Calculated properties

When the (110) face of zirconium vanadium nitride Zr2VN2 (No. 12) (4.1 Å thin film) is calculated with r2SCAN, the density of electronic states g(E) within roughly 0.2 eV on either side of the Fermi level is 0.531 states/eV per atom.
When the (100) face of Sc-Pd-In compound ScPd2In7 (No. 139) (6.8 Å thin film) is calculated with BEEF-vdW (remark: doubtful: it includes the strain energy of another functional's geometry), the surface formation energy is 0.68 J/m².
We ran PBEsol on the (110) face of niobium nitride Nb4N5 (No. 87) (4.8 Å thin film) and found that its density of electronic states g(E) within roughly 0.2 eV on either side of the Fermi level is 0.348 states/eV per atom.
We ran HSE06 on a slab cut parallel to the (10-10) plane of rubidium sodium rhodium bromide Rb2NaRhBr6 (~13 Å thick, indexed on the ordered crystal's axes) and found that its ionization potential (IP) is 6.42 eV.
We ran r2SCAN on C1 N2 Si2 Ti6 (No. 5) and found that its atomic volume is 13.1 Å³ per atom.
When the (010) face of Co-Ag-Al compound Co2Ag3Al3 (No. 8) (7.2 Å thin film) is calculated with r2SCAN (remark: doubtful), the E_vac − E_F is 4.02 eV.
When a slab cut parallel to the (110) plane of Nb-Pt-Pd compound NbPt4Pd2 (approximately 11 Å thick, indexed in the ordered unit cell, with Au on the outermost Pd sites) is calculated with r2SCAN, the density of electronic states g(E) within roughly 0.2 eV on either side of the Fermi level is 0.628 states/eV per atom.
We ran optPBE-vdW on Zr3PtN (Cmcm) and found that its density of electronic states g(E) within roughly 0.2 eV on either side of the Fermi level is 0.532 states/eV per atom.
When the (11-20) face of Ag-Cu compound AgCu (No. 166) (6.9 Å thin film) is calculated with EAM (force field), the surface formation energy is 1.12 J/m².
We ran HISS on the (100) surface of BaAg2BSe4 (I-42m) (17.0 Å film) (remark: doubtful: it includes the strain energy of another functional's geometry) and found that its surface formation energy is 0.39 J/m².
When CdSbSe2I (C2/m) is calculated with r2SCAN+SOC (remark: doubtful: it includes the strain energy of another functional's geometry), the formation energy from the elements is -0.55 eV per atom.
We ran TM on Ga substituting for Pt (next to 3 Se and 3 Te) in Pt5Se6Te4 (P-3m1) (1 in 20) (remark: doubtful: it includes the strain energy of another functional's geometry) and found that its substitutional energy is -0.18 eV.
When the (110) face of Rh-Pt-Al compound RhPt4Al5 (No. 83) (14.3 Å thin film) is calculated with r2SCAN, the surface formation energy is 1.73 J/m².
When As1 Sc1 Te1 (No. 62) is calculated with HISS, the calculated E_gap is 0.67 eV.
We ran HSE06 on the (11-20) face of Co-Ag-Cu compound CoAg2Cu (No. 160) (4.1 Å thin film) and found that its calculated E_gap is 0.00 eV.
When a neutral S_i center in Co1 Ge1 Li2 S4 (No. 7) (32-atom host supercell) is calculated with r2SCAN+rVV10, the net magnetic moment of the simulation cell (spin only) is 12 Bohr magnetons and the largest atomic spin magnetic moment is 2.392 Bohr magnetons.
When the (010) face of Pd-Cu compound PdCu4 (No. 12) (3.7 Å thin film) is calculated with LDA, the density of electronic states g(E) within roughly 0.2 eV on either side of the Fermi level is 0.350 states/eV per atom.
When a neutral Mg_V center (site 4 of 4) in magnesium vanadium oxide MgV4O8 (No. 6) (26-atom host supercell) is calculated with PBEsol (remark: doubtful: the average over energy may be far from the value at the Fermi level itself, and can even change the other way), the spin polarization near E_F is 85.83 %.
When a neutral Cu_i center in strontium platinum hydride SrPtH4 (No. 71) (36-atom host supercell) is calculated with WC, the calculated largest gap near E_F is 0.786 eV and the calculated ε(lowest unoccupied) − ε(highest occupied) is 0.000 eV.
We ran PBEsol on the (001) face of iron aluminum silicide Fe6AlSi5 (No. 71) (17.5 Å thin film) and found that its density of electronic states g(E) within roughly 0.2 eV on either side of the Fermi level is 0.601 states/eV per atom.
When the (010) face of scandium molybdenum nitride Sc5MoN6 (No. 12) (14.0 Å thin film) is calculated with r2SCAN, the surface formation energy is 2.64 J/m².
We ran PBEsol on a Zn_Pd center (site 2 of 4) in Y-Mn-Pd compound YMn2Pd9 (No. 123) (sublattice concentration 1/18) (remark: not the ground state) and found that its substitutional energy is -0.84 eV.
We ran PBEsol on a Sn_Sb center in Al4 As3 Sb1 (No. 38) (sublattice concentration 1/4) and found that its calculated ε(lowest unoccupied) − ε(highest occupied) is 0.000 eV.
We ran r2SCAN on the strontium ruthenium copper oxide Sr2RuCuO6 (No. 87) (remark: doubtful: it relaxed to a cell whose proportions differ from the given one's by over 8%; without LO-TO splitting) and found that its highest Γ-point phonon frequency is 668 cm⁻¹.
We ran PBEsol on Ge1 Hg1 Se1 (No. 156) and found that its lowest optical phonon frequency at Γ (imaginary shown as negative) is 69.06 cm⁻¹.
When the zirconium cobalt gallium silicide Zr2Co12GaSi6 (No. 1) (middle one of the dopant pairs) is calculated with HSE06 (remark: doubtful: it includes the strain energy of another functional's geometry), the pair binding energy (negative = bound) is 0.899 eV.
We ran PBEsol on the (110) face of Mn-Pt-Cu-Al compound MnPtCuAl (No. 216) (6.4 Å thin film) and found that its surface formation energy is 1.66 J/m².
We ran PBEsol on an Al_Ge center in Ge1 La4 Te3 (No. 65) (sublattice concentration 1/4) and found that its density of electronic states g(E) within roughly 0.4 eV on either side of the Fermi level is 0.508 states/eV per atom.
When the (11-20) surface of SrAu6Ge (R-3m) (10.3 Å film) is calculated with MS1, the E_vac − E_F is 4.73 eV.
We ran r2SCAN on a Si_B center in B2 Ba1 O6 Sc1 (No. 148) (sublattice concentration 1/8) and found that its substitutional energy is -1.58 eV.
When the Ti-Pd-In compound Ti3Pd4In2 (No. 164) is calculated with HSE06, the density of electronic states g(E) within roughly 0.2 eV on either side of the Fermi level is 0.513 states/eV per atom, the spin polarization near E_F is 14.65 % and the largest atomic spin magnetic moment is 1.127 Bohr magnetons.
When the (110) face of Ir-Pd-Ga compound Ir2PdGa3 (No. 123) (10.3 Å thin film) is calculated with r2SCAN, the calculated E_gap is 0.00 eV.